Simulation summary

crystal & symmetry & system & theory & density of states within about 0.4 eV of the Fermi energy [states/eV per atom] \\
\hline
rhombohedral BaCa & R-3m, no. 166 & yttrium at the calcium position (Y(Ca)), substitution level 1/16 & PBEsol & 1.497 \\